Calculations on AgCuSnSe3 (Cm) (+1.5% uniaxial strain along [100]) with PBE+D3 (remark: doubtful) yield a density of states within about 0.2 eV of the Fermi level of 0.103 states/eV per atom.
With PBEsol, we obtain for NdNi3C (Pm-3m) (at 1.5 GPa) a density of states within about 0.2 eV of the Fermi level of 1.868 states/eV per atom, a spin polarisation near the Fermi level of 65.12 % and a largest spin moment on one atom of 2.892 μB.
Calculations on TiMnSi2 (Pmn21) with PBEsol yield a density of states within about 0.2 eV of the Fermi level of 0.550 states/eV per atom, a spin polarisation near the Fermi level of 45.94 % and a largest spin moment on one atom of 0.956 μB.
Calculations on Ta3Mn3Al2 (R3m) with PBE (remark: doubtful) yield a density of states within about 0.2 eV of the Fermi level of 0.878 states/eV per atom, a spin polarisation near the Fermi level of -15.80 % and a largest spin moment on one atom of 1.736 μB.
With SCAN, we obtain for Cu2AuIn (F-43m) a density of states within about 0.2 eV of the Fermi level of 0.256 states/eV per atom and a mean Fermi velocity of 13.17 10⁵ m/s.
Calculations on TiAg (P4/nmm) with PBEsol yield a density of states within about 0.2 eV of the Fermi level of 0.564 states/eV per atom, a mean Fermi velocity of 4.147 10⁵ m/s and a melting point of 1299 K. Experiment gives it a melting point of 1020 °C (γTiCu type, incongruent, peritectic).
With PBEsol, we obtain for HfTa3NbC5 (I4mm) (+1.5% biaxial strain in the (100) plane) a density of states within about 0.2 eV of the Fermi level of 0.313 states/eV per atom, an energy relative to the unstrained cell of 10.20 meV/atom and a mean in-plane stress, positive in tension of 9.527 GPa.
Calculations on CuSn3O4 (P4mm) with LDA yield a density of states within about 0.2 eV of the Fermi level of 0.218 states/eV per atom.
Calculations on Ag5CuSn2 (Pm) (+2.4% biaxial strain in the (001) plane, other dimensions held) with PBEsol yield a density of states within about 0.2 eV of the Fermi level of 0.289 states/eV per atom, an energy relative to the unstrained cell of 13.12 meV/atom and a mean in-plane stress, positive in tension of 4.609 GPa.
With PBEsol, we obtain for Heusler ZrCu2Al (Fm-3m) a density of states within about 0.2 eV of the Fermi level of 0.306 states/eV per atom and a mean Fermi velocity of 7.345 10⁵ m/s.
With r²SCAN, we obtain for hexagonal MoP (-1.6% uniaxial strain along [0001]) a density of states within about 0.2 eV of the Fermi level of 0.399 states/eV per atom, a mean Fermi velocity of 6.071 10⁵ m/s, an energy relative to the unstrained cell of 4.979 meV/atom and a uniaxial stress, positive in tension of -6.836 GPa.
With PBE, we obtain for a 2D form of HfZrTi2Se8 (remark: doubtful) a density of states within about 0.2 eV of the Fermi level of 0.170 states/eV per atom.
Calculations on a sheet of NbS2 with PBEsol yield a density of states within about 0.2 eV of the Fermi level of 0.607 states/eV per atom and a mean in-plane Young's modulus of the sheet of 89.92 N/m.
Calculations on FePdCo2 (I4/mmm) (+2.4% biaxial strain in the (001) plane, other dimensions held) with PBEsol yield a density of states within about 0.2 eV of the Fermi level of 1.024 states/eV per atom, a mean Fermi velocity of 3.149 10⁵ m/s, a spin polarisation near the Fermi level of -71.31 %, a largest spin moment on one atom of 2.833 μB, an energy relative to the unstrained cell of 18.50 meV/atom and a mean in-plane stress, positive in tension of 9.834 GPa.
With r²SCAN, we obtain for TiMoSi4 (F222) a density of states within about 0.2 eV of the Fermi level of 0.314 states/eV per atom.
With r²SCAN, we obtain for Ru2IrCuAl2 (P4/mmm) a density of states within about 0.2 eV of the Fermi level of 0.951 states/eV per atom.